Simulation summary

| crystal | symmetry | case | theory | formation energy [eV per atom] | measured |
|---|---|---|---|---|---|
| FeK2GeO4 | I-4 | - | r2SCAN+U | -1.89 | - |
| Al3MgSiP5 | P2_1 | - | r²SCAN | -0.65 | - |
| NiCoTaB2 | I-4m2 | - | r²SCAN | -0.53 | - |
| Ni3Zn10O16 | Pmn2_1 | - | r2SCAN+U | -1.35 | - |
| Mo2SiS6 | P-3m1 | - | r2SCAN+rVV10 | -0.87 | - |
| L10 PtCo | - | - | r²SCAN | -0.14 | - |
| ZnBaSbP | P4/nmm | - | rev-vdW-DF2 | -0.72 | - |
| Al3Fe3Mn2 | Cmmm | - | r²SCAN | -0.21 | - |
| CrGa5Mn4Ag5Te15 | Cm | - | r²SCAN | -0.37 | - |
| Ir2Ba3O9 | P6_3/mmc | - | r²SCAN | -1.88 | - |
| scandium orthoniobate | Pnc2 | - | HSE06 | -3.21 | - |
| Ca3Sc4O8 | R-3m | - | HSE06 | -3.16 | - |
| TaNaO2 | P6_3/mmc | - | r²SCAN | -2.44 | - |
| Ba2TiSi2O8 | P4bm | - | r²SCAN | -3.29 | - |
| Pb3Ti4SnW4O24 | P1 | - | r²SCAN | -2.46 | - |
| ReW3C4 | P-6m2 | - | r²SCAN | -0.13 | - |
| HfTeS | C2/m | - | PBEsol | -1.20 | - |
| Mn2MgLiGeAs | P4mm | - | PBEsol | -0.30 | - |
| SnTiCd2O6 | P2_1/c | - | HSEsol | -1.97 | - |
| Nb13Ta6Bi4O13 | P4mm | - | r²SCAN | -1.52 | - |
| TaBa2O4 | P4/mmm | - | r²SCAN | -3.04 | - |
| Zr2Sc | P6_3/mmc | - | r²SCAN | 0.02 | - |
| polonium(IV) oxide | Fm-3m | no spin | HSE06 | -0.82 | PoO2 (cubic, Fm-3m): formation enthalpy -252 kJ/mol (298.15 K) |
| gallium orthovanadate | Pa-3 | - | r²SCAN | -2.30 | - |